Calculated properties

compound  system  method  remark  result
dissociation of adsorbed MoOCl3 into adsorbed MoOCl2 and Cl on B-precovered Mo(110) (23.2 B atoms per nm²)  slab area 1.12 × 10⁻¹⁴ cm² per cell  harmonic transition-state theory on optB88-vdW//rev-vdW-DF2  the same calculation in rev-vdW-DF2 missed its lab check on clean surfaces' barriers; may be too fast, as any rise to the separated fragments isn't counted  log10 of the forward rate coefficient in s⁻¹ at 200 °C 10.2; log10 of the forward rate coefficient in s⁻¹ at 300 °C 10.6; log10 of the forward rate coefficient in s⁻¹ at 400 °C 10.9; log10 of the reactive sticking coefficient at 300 °C 0.0
amorphous InGaZnO_x (In/Ga/Zn molar ratio 2/1/3)  O atom (neighbours Zn at 2.07 Å (which has 4 O), In at 2.12 Å (6 O), In at 2.12 Å (6 O), Zn at 2.18 Å (4 O), Zn at 2.40 Å (5 O); 2.4 Å from the defect) at an O vacancy with one H 2.6 Å away (charge -1; as H on metal; the missing O was bonded to 3 In and 1 Zn; the metals nearest to the vacant site are In at 1.8 Å, Zn at 2.3 Å, In at 2.3 Å, In at 2.6 Å and Zn at 2.8 Å)  DFT-r2SCAN  not checked against measurements; a learned potential made the glass; it may ionize in a larger cell; metals trap two of the electrons, and in HSE06 such forms are almost never as stable as charge +1; without the cell's charged background, about 0.2 eV higher per unit of positive charge; with the core hole its sign may differ  O 1s BE shift (initial state only) vs. mean O BE of the defect-free film -0.42 eV; initial-state ΔBE(O 1s) vs. the same atom without the defect -0.71 eV